Simulation summary

## NH_ads + O_ads → OH_ads + N_ads on nickel-terminated δ-Ni2Si(100) (lattice constants b < a < c)
harmonic transition-state theory on RPBE//rev-vdW-DF2 results
log10(k_f/s⁻¹) at 200 °C, per site at unit coverages: 4.7
log10(k_f/s⁻¹) at 300 °C, per site at unit coverages: 6.1
log10(k_f/s⁻¹) at 400 °C, per site at unit coverages: 7.1
300 °C reverse rate constant per site at unit coverages, log10(k/s⁻¹): 10.4

## reaction Ta((CH3)3CN)(N(CH3)2)3(NH3)* → Ta((CH3)3CN)(N(CH3)2)3* + NH3* on N-terminated ε-TaN(10-11)
harmonic transition-state theory on r2SCAN+rVV10//rev-vdW-DF2 results
remark: the same calculation in rev-vdW-DF2 missed its lab check on barriers
log10(k_1/s⁻¹), forward step, T = 200 °C: 10.2
log10(k_1/s⁻¹), forward step, T = 300 °C: 10.8
log10(k_1/s⁻¹), forward step, T = 400 °C: 11.2
300 °C reverse rate constant per site at unit coverages, log10(k/s⁻¹): -4.8

## *SiCl2OH → *SiCl2 + *OH on the Si-terminated (112) facet of tetragonal-phase WSi2
harmonic transition-state theory on rev-vdW-DF2 results
remark: this method missed its lab check on barriers; no saddle, as the path falls straight to the products
log10(k_1/s⁻¹), forward step, T = 200 °C: 13.0
log10(k_1/s⁻¹), forward step, T = 300 °C: 12.9
log10(k_1/s⁻¹), forward step, T = 400 °C: 12.9
300 °C reverse rate constant per site at unit coverages, log10(k/s⁻¹): 10.9

## the reaction W(CH3)3(CH)* → W(CH3)3* + CH* on W(110)
harmonic transition-state theory on rev-vdW-DF2 results
remark: this method missed its lab check on barriers
log10(k_1/s⁻¹), forward step, T = 200 °C: 6.4
log10(k_1/s⁻¹), forward step, T = 300 °C: 7.4
log10(k_1/s⁻¹), forward step, T = 400 °C: 8.1
300 °C reverse rate constant per site at unit coverages, log10(k/s⁻¹): 5.0

## surface reaction cyclo[CH2CH2CHCHCH](ads) → CpH(ads) + H(ads) on Rh(111)
harmonic transition-state theory on rev-vdW-DF2 results
remark: this method missed its lab check on barriers; the saddle is mainly another motion than the bond's breaking
log10(k_1/s⁻¹), forward step, T = 200 °C: 9.2
log10(k_1/s⁻¹), forward step, T = 300 °C: 9.8
log10(k_1/s⁻¹), forward step, T = 400 °C: 10.2
300 °C reverse rate constant per site at unit coverages, log10(k/s⁻¹): 5.7

## the reaction SiH2OC(CH3)(CHC(CH3)(O))* → SiHOC(CH3)(CHC(CH3)(O))* + H* on Ir(211)
harmonic transition-state theory on rev-vdW-DF2 results
remark: this method missed its lab check on barriers; a pose with a barely broken bond is lower; the saddle is mainly another motion than the bond's breaking
log10(k_1/s⁻¹), forward step, T = 200 °C: 10.4
log10(k_1/s⁻¹), forward step, T = 300 °C: 10.7
log10(k_1/s⁻¹), forward step, T = 400 °C: 11.0

## the reaction Ru(acac)2(CO)2* → Ru(acac)(CO)2* + acac* on Ru(0001) precovered with 1.9 acac per nm², 1.59 nm² cell, acac: acetylacetonate
harmonic transition-state theory on r2SCAN+rVV10//rev-vdW-DF2 results
remark: the same calculation in rev-vdW-DF2 missed its lab check on clean surfaces' barriers; a lower path may have been missed; DFT didn't follow the whole path; may be too fast, as any rise to the separated fragments isn't counted
log10(k_1/s⁻¹), forward step, T = 200 °C: 2.7
log10(k_1/s⁻¹), forward step, T = 300 °C: 4.7
log10(k_1/s⁻¹), forward step, T = 400 °C: 6.1

## the reaction Co(CO)3(NO)* → Co(CO)3* + NO* on Co/Si-terminated CoSi(100) precovered with 6.8 Cl per nm², 1.17 nm² cell
harmonic transition-state theory on rev-vdW-DF2 results
remark: this method missed its lab check on clean surfaces' barriers; the surface itself rearranges; a bond is so stretched that an adsorbate may be little more than its pieces; the layer rearranges into a higher form than its reference, and a lower one may exist; may be too fast, as any rise to the separated fragments isn't counted
log10(k_1/s⁻¹), forward step, T = 200 °C: -0.9
log10(k_1/s⁻¹), forward step, T = 300 °C: 1.5
log10(k_1/s⁻¹), forward step, T = 400 °C: 3.2